DFT results

HSE06 on r2SCAN+rVV10 geometries run on bilayer of PtSSe (Se-Pt-S from the bottom) on SnS₂ in AbC AcB stacking, sites lettered from the bottom, anions in capitals, strained to a common lattice (remark: not checked against measurements) finished: valence-band maximum (VBM) energy referenced to the upper vacuum level, at a fraction 0.41 of the path from Γ to K = -6.953 eV, wavefunction weight on layer 1 from the bottom at the valence band edge Ev = 3 %, wavefunction weight on layer 2 from the bottom at the valence band edge Ev = 97 %, conduction band minimum at M relative to the top vacuum level = -5.664 eV, share of the CBM partial charge density in layer 1 from the bottom = 96 %, share of the CBM partial charge density in layer 2 from the bottom = 4 %
optB86b-vdW on r2SCAN geometries run on IrO₂ (P4₂/mnm), silver atom occupying an iridium lattice site, rich limits set by the pure elements or spontaneous vacancies, ignoring other compounds (remark: not checked against measurements) finished: Ag impurity formation energy in the Ir-rich limit, referenced to bulk Ag = 2.71 eV, Ag impurity formation energy in the O-rich limit, referenced to bulk Ag = -0.13 eV
optB88-vdW//rev-vdW-DF2 run on reaction Ir(cod)(Cp)* → Ir(cyclo[CCHCHCHCH])(cod)* + H* on Ir(211) precovered with 1.6 (Cp) per nm², 1.82 nm² cell, cod: 1,5-cyclooctadiene (remark: the same calculation in rev-vdW-DF2 missed its lab check on clean surfaces' barriers; the barrier may be far too high, as the path may not begin at the reactant's lowest pose; the clean surface was searched harder than the layer; the clean surface's value is doubtful; it binds differently on the clean surface) finished: coverage-induced shift of the transition-state energy from its clean-surface value, both relative to the gas phase = 0.55 eV
PBEsol on r2SCAN geometries run on ZrC (Fm-3m), Fe migration by the vacancy mechanism, on Zr's site, paired with a vacancy of Zr finished: magnetic moment of Fe in the lowest-energy state = 1.09 μB
HSE06 run on bixbyite In₂O₃ (Ia3̄), cobalt atom occupying an indium lattice site, charge -1, spin 3/2, on the In site with 6 O at a mean 2.19 Å, about C2 symmetry, nucleus: In with 6 O at 2.11 to 2.25 Å, 3.83 Å from the atom with the most spin, mean of 2 alike finished: NQCC of ¹¹⁵In = 132 MHz, quadrupolar asymmetry parameter ηQ = 0.73, net spin within the atom's Voronoi cell = 0.002 electrons, PAW-sphere s spin population of the atom = 0.001 electrons, atomic p spin population ρp (PAW sphere) = 0.001 electrons
r2SCAN + a Boltzmann size-effect model run on HfAu3 (Pmmn), (101) top surface, current in that plane and perpendicular to [010], single crystal with fully diffuse surfaces, with the a axis shorter than b (remark: not checked against measurements; its bulk resistivity comes from a calculation that missed its lab check) finished: 295 K resistivity of a 5 nm-thick film = 49.7 μΩ·cm, 295 K resistivity of a 10 nm-thick film = 38.7 μΩ·cm, 295 K resistivity of a 20 nm-thick film = 33.1 μΩ·cm
r2SCAN run on a-InGaZnO (In:Ga:Zn = 1:1:4), Zn atom (bonded to 4 O; 3.91 Å from the defect) at an O vacancy (charge +2; the missing O was bonded to 1 In and 2 Zn; nearest metals Zn at 1.9 Å, Zn at 2.2 Å, Zn at 2.6 Å, In at 3.0 Å and In at 3.4 Å) (remark: not checked against measurements; a learned potential made the glass; without the cell's charged background, about 0.2 eV higher per unit of positive charge; with the core hole its sign may differ) finished: initial-state ΔBE(Zn 1s) vs. the Zn mean in the defect-free film = -0.54 eV, Zn 1s BE shift (initial state only, same atom, defective minus pristine) = -0.07 eV
rev-vdW-DF2 with spin-orbit coupling run on stack of two MoSSe monolayers with opposing dipoles (S-Mo-Se/Se-Mo-S) in the AbA BcB arrangement, at +2% biaxial strain, sites lettered from the bottom, anions in capitals (remark: not checked against measurements) finished: ΔEVB at K (two highest valence bands) = 57 meV, ΔV (electrostatic potential averaged over atomic sites, top layer − bottom layer) = -45.6 mV
HSE06-D3(BJ)//r2SCAN+rVV10 run on a-Ta₂O₅ with 4.7 OH/nm², reaction O-H* + AlCl3 → O-AlCl2* + HCl (first ligand exchange), 1.27 nm² cell (remark: r2SCAN+rVV10 missed its lab check on barriers; a higher saddle may lie on the way; one patch of a glass that a learned potential made) finished: ETS relative to separated reactants = -1.86 eV, ΔE‡_rev (referenced to an intermediate) = 0.59 eV
r2SCAN+rVV10//rev-vdW-DF2 run on the reaction Ni(CH2CHCH2)(Cp)* → Ni(CH2CHCH)(Cp)* + H* on Ni/Si-terminated NiSi(111) precovered with 2.6 H per nm², 1.16 nm² cell (remark: the same calculation in rev-vdW-DF2 missed its lab check on clean surfaces' barriers; the layer rearranges into a higher form than its reference, and a lower one may exist; the surface itself rearranges) finished: activation energy (Ea) relative to the adsorbed reactant state = 1.04 eV
r2SCAN+rVV10 run on shorted FeCAP made of (001)-oriented Pca21 Hf₀.₅Zr₀.₅O₂ and (111)-oriented, titanium-terminated TiN electrodes, 8 cation planes thick, ordered alloy, rock-salt TiN strained to fit the film, abrupt single-domain model, polarization counted from cubic fluorite, with Sc in place of all the outermost cations and 1/2 O removed for each outermost cation at its top interface, polarized away from the top interface, at the interface that the polarization points toward (remark: not checked against measurements; the film became distorted at an interface; the film reconstructed here) finished: interfacial Zr–Ti contact density (Zr in the film, Ti in the electrode) = 13.9 per nm², shortest contact distance between film Zr and electrode Ti atoms = 2.90 Å, mean interfacial bond length between film Zr and electrode Ti = 3.39 Å
LAK on r2SCAN geometries run on a-In-Zn-O (cation ratio In:Zn = 1:1), Zn atom (bonded to 4 O; 2.45 Å from the defect) at interstitial H (charge +1; as a hydroxyl; nearest metals Zn at 2.5 Å, Zn at 2.5 Å, Zn at 2.5 Å, In at 2.7 Å and In at 2.8 Å) (remark: such values missed their lab check; a learned potential made the glass; includes a lasting rearrangement of the glass) finished: zinc-67 quadrupolar coupling C_Q = -21.3 MHz
RPBE//r2SCAN+rVV10 run on otherwise pristine GaP(001)-2×4 in the mixed-dimer model, reaction AsH3(g) + CH3* → AsH2* + CH4(g) (exchange with a surface group; the molecule's H atom bonds to the surface group's C atom, and the rest of the molecule stays on the surface) at a surface Ga atom, a neighbouring P bears H, 2.36 nm² cell (remark: not checked against measurements) finished: adsorption energy of the reactant before it reacts (negative values mean binding) = -0.04 eV, energy of the separated products relative to the separated reactants = -0.21 eV, E_rxn with the gaseous product still adsorbed, relative to the separated reactants = -0.15 eV, energy of desorption of the gaseous product = -0.06 eV
r2SCAN+rVV10 run on polar orthorhombic (Pca21) HfO₂ with N on 3.12% of the anion sites and H on 3.12% of the anion sites, stress-free, Hf32O60N2H2 cell, lowest unconstrained path found for polarization reversal in 32 formula units finished: transition-state volume per cation = 32.99 Å3, calculated bandgap (at the transition state) = 4.32 eV
ωB97M-V//ωB97X-D3(BJ) run on the gas-phase addition RuOF4 + HF → Ru(OH)F5 (remark: not checked against measurements; spin-contaminated) finished: ΔH_rxn at 298 K = 82.2 kJ/mol, ΔrG(100 °C, 1 bar) = 121.9 kJ/mol, ΔrG(200 °C, 1 bar) = 132.4 kJ/mol, ΔrG(300 °C, 1 bar) = 142.7 kJ/mol, ΔrG(400 °C, 1 bar) = 152.8 kJ/mol
r2SCAN ΔSCF run on CuAu-I ordered InGaAs2 (P-4m2), S on As's site next to a vacancy of Ga, In and Ga in alternate (001) planes (the real alloy is mostly random), charge -2, atom: Ga with 1 S at 2.35 Å and 3 As at 2.46 to 2.48 Å, 2.4 Å from the defect (remark: such values missed their lab check, which had only other elements; one k-point can split like atoms by about 0.3 eV) finished: ΔEB(Ga 2p) relative to the perfect crystal = -0.17 eV, Ga 2p BE shift due to initial-state effects, relative to the perfect lattice = -0.24 eV, final-state term of the Ga 2p CLS (referenced to the defect-free bulk) = 0.07 eV
r2SCAN+rVV10 run on clean Ru(0001), band of the rock of CH3 bonded to N (mixed with the antisymmetric deformation of CH3 bonded to N; the highest in wavenumber of 3 such; 4 modes per cell) at the reacting site after the step Ti(NMe2)4 → Ti(NMe2)3* + NMe2*, 1.0 nm² cell (remark: such values missed their lab check in r2SCAN+rVV10; the product may have lower forms) finished: lowest harmonic frequency in the band = 1202 1/cm, harmonic frequency ω of the band's highest-frequency mode = 1265 1/cm
r2SCAN run on a-InGaZnO (In:Ga:Zn = 3:2:1), O atom (bonded to 3 In and 1 Ga; 2.66 Å from the defect) at an O vacancy holding one H (charge +1; as H on metal; the missing O was bonded to 3 In and 1 Ga; nearest metals In at 2.1 Å, In at 2.3 Å, In at 2.3 Å, Ga at 2.4 Å and Ga at 3.7 Å) (remark: such values missed their lab check; a learned potential made the glass) finished: ¹⁷O quadrupole coupling constant (C_Q) = 1.80 MHz, ηQ = 0.86
r2SCAN+rVV10 run on polar orthorhombic Hf₀.₅Zr₀.₅O₂ (space group 29) with cation-site Sr at 3.12% and compensating O vacancies on 1.56% of the O sublattice, (001) film at -3% biaxial strain, one quasi-random Zr16Hf15SrO63 cell, lowest unconstrained path found for polarization reversal in 32 formula units finished: transition-state volume per cation = 32.53 Å3, calculated bandgap (at the transition state) = 4.25 eV
r2SCAN run on WN (Pm3̄m), magnesium atom occupying a tungsten lattice site, rich limits set by the pure elements or spontaneous vacancies, ignoring other compounds (remark: not checked against measurements) finished: Mg impurity formation energy in the W-rich limit, referenced to bulk Mg = 1.12 eV, Mg impurity formation energy in the N-rich limit, referenced to bulk Mg = 0.17 eV
r2SCAN run on Ni₂Al₃ (P3̄m1), germanium atom occupying a nickel lattice site (remark: not checked against measurements) finished: Ge impurity formation energy, referenced to bulk Ge and bulk Ni = 2.05 eV
ωB97M-V/SMD//B3LYP-D4 run on second transition state in the aqueous acid hydrolysis of the In-As bond of In(OH)₂(H₂O)-AsH₂ (a cluster model of InAs) by H₃O⁺, 4 further explicit waters, etchant at 1 mol/L, hydrolysis; at this point: In-As breaks finished: In-As WBO (bond to leaving group) = 0.23, net atomic charge of the indium centre from intrinsic atomic orbitals = 1.52 e, IAO partial charge of the leaving arsenic atom = 0.19 e
ωB97X-D3(BJ) run on gas-phase protolysis RuCp2 + CH3CH2OH → Ru(CH3CH2O)Cp + CpH finished: first reactant's reacting Ru–C bond length = 2.17 Å, Mayer bond index for the Ru-C bond that reacts in the first reactant = 2.44, q_Hirshfeld(Ru) in the first reactant = 0.30 e, length of the reacting H–O bond in the second reactant = 0.96 Å, Mayer bond order of the reacting H-O bond in the second reactant = 0.98
PBEsol run on single Mo adatom on the Cu_0.75W_0.25 top layer of Cu(100) (remark: the same calculation in r2SCAN+rVV10 missed its lab check on metal adatoms; a lower site may have been missed; the adatom is metastable, as it's lower once it enters or rearranges the surface; the adatom is partly embedded, or the surface buckles under it; the added element's arrangement is assumed) finished: Ead, free-atom reference (negative for exothermic adsorption) = -6.367 eV
r2SCAN run on amorphous In-Zn oxide (In:Zn = 1:2), Zn atom (neighbours O at 1.89, 1.96 and 2.02 Å; H at 1.68 Å; nearest metal Zn at 2.73 Å; 1.68 Å from the defect) at an O vacancy holding one H (charge +1; as H on metal; the missing O was bonded to 1 In and 3 Zn; nearest metals Zn at 1.7 Å, In at 1.9 Å, Zn at 2.2 Å, Zn at 2.7 Å and In at 3.3 Å) (remark: such values missed their lab check; a learned potential made the glass) finished: zinc-67 quadrupolar coupling C_Q = -22.3 MHz, ηQ = 0.45
r2SCAN run on a-In-Ga-O (cation ratio In:Ga = 1:1), O atom (bonded to 2 In and 1 Ga; 3.55 Å from the defect) at an O vacancy with one H 4.3 Å away (charge -1; as H on metal; the missing O was bonded to 1 In and 2 Ga; the metals nearest to the vacant site are Ga at 1.6 Å, Ga at 1.7 Å, In at 1.8 Å, Ga at 2.7 Å and Ga at 4.2 Å) (remark: not checked against measurements; a learned potential made the glass; metals trap two of the electrons, and in HSE06 such forms are almost never as stable as charge +1; without the cell's charged background, about 0.2 eV higher per unit of positive charge; with the core hole its sign may differ) finished: initial-state ΔBE(O 1s) vs. the O mean in the defect-free film = -0.19 eV, O 1s BE shift (initial state only, same atom, defective minus pristine) = 0.01 eV
LAK on r2SCAN geometries run on Te-substituted AlP (F-43m, 3.12% Te occupancy on the P site, 7.6×10²⁰ cm⁻³), periodic array of neutral dopants, at the undoped r2SCAN lattice, no spin-orbit coupling (remark: not checked against measurements) finished: Ω_cell × rms electron–dopant matrix element Mkk′ for k and k′ 1.15 Å⁻¹ apart at 0.00 eV from the band edge = 91 eV Å³
HSEsol run on wurtzite ZnO (P6₃mc), aluminum atom occupying a zinc lattice site neighboring a nitrogen atom occupying an oxygen lattice site, in its lowest form at each charge (remark: the pair may not be bound; not checked against measurements) finished: relaxation volume for q = +1, EF at the VBM = -0.6 Å3, charge-state +1 relaxation volume, Fermi level pinned to the conduction band edge = 1.7 Å3, ∂E^f/∂ε_biax, (001) plane, tensile ε > 0, q = +1, EF = VBM = -50 meV/%, dE^f/dε under [100] uniaxial tension, charge state +1, EF = EV = -14 meV/%
ωB97M-V//r2SCAN+rVV10 run on chlorinated (1̄11)-oriented slab of monoclinic HfO₂ with 9.2 × 10¹⁴ chlorine atoms per cm², reaction Hf* + 4 Cl* + 3 H2O(g) → Hf vacancy + HfCl(OH)3(g) + 3 HCl(g) at a top Hf atom (originally bonded to 4 O and 3 Cl), 1.31 nm² cell (remark: r2SCAN+rVV10 missed its lab check on which materials etch; includes the strain of a crowded layer; may include a rearrangement of the surface) finished: overall reaction energy per removed atom = 2.63 eV
r2SCAN run on Ru₂Al₃ (I4/mmm), free-standing 1.09 nm thick (110) film, 5 atomic layers, 300 K, current along [1-1-1] (remark: not checked against measurements) finished: ballistic Landauer conductance per width = 5.48 G₀/nm, Sharvin conductance per unit area = 0.390 ×10¹⁵ S/m², ballistic conductance per area normalized to the bulk value = 1.19, ratio of electrical conductivity to that of the bulk for a common constant relaxation time = 0.930
r2SCAN run on a-InGaZnO (In:Ga:Zn = 4:1:1), O atom (bonded to 4 In; 2.75 Å from the defect) at an O vacancy (charge 0; the missing O was bonded to 4 In; nearest metals In at 1.6 Å, In at 1.9 Å, In at 2.0 Å, In at 2.7 Å and In at 3.6 Å) (remark: such values missed their lab check; a learned potential made the glass) finished: ¹⁷O quadrupole coupling constant (C_Q) = -3.02 MHz, ηQ = 0.74
HSE06-D3(BJ)//r2SCAN+rVV10 run on Si(110), with one H on each top Si atom, etch step (*Si)(*SiH)2Si• + ClF3(g) → (*Si)(*SiH)2SiF + ClF2(g) (the dangling bond taking F from ClF3), 1.25 nm² cell (remark: this method missed its lab check on barriers; a structure isn't fully relaxed; no saddle was found; other bonds change too; semilocal DFT tends to lower or remove radicals' barriers) finished: effective barrier (largest energy rise from an earlier to a later state along the pathway, including desorption) = 2.67 eV